Computed values

- AlGeO3 [P-31m, no. 162]: LAK volume 11.9 Å3/atom